At the r2SCAN meta-GGA level, MgHg4SeTe4 in Imm2, no. 44 (at 1 gigapascals) shows an atomic volume of 32.9 Å³/atom.

At the r2SCAN meta-GGA level, TiFeCo3Au in R3m, no. 160 (remark: doubtful) shows a ΔE_f of -0.19 eV/atom.

According to HSE06 hybrid DFT, K2TlTaSe4 in I-42m has a theoretical band gap E_g of 2.96 eV.

At the DFT-LDA level, RbLiZrF6 in P312 shows a theoretical band gap E_g of 7.36 eV.

At the GGA-PBEsol level, TaPd2Ni in P4/mmm, no. 123 (biaxial ε_∥ = -2.4%, (001) plane) shows a net magnetic moment μ of 0.03 Bohr magnetons per atom.

At the HSE06+D3(BJ) level, 1T-PdSe2 in P-3m1 shows a frequency of the lowest Γ-point optical mode (negative values denote imaginary frequencies) of 129.0 cm⁻¹.

According to r2SCAN meta-GGA, BaSr5SSe3Te2 in Cm, no. 8 (uniaxial strain ∥ [100]: -2.4%, transverse dimensions constant) (remark: without LO-TO splitting) has a highest Γ-point phonon frequency of 193 cm⁻¹.

According to PET-MAD-S 1.6 (machine-learned potential), V3Cu2 in I4/mmm, no. 139 (at 6 gigapascals) has a frequency of the lowest Γ-point optical mode (negative values denote imaginary frequencies) of 153.8 cm⁻¹.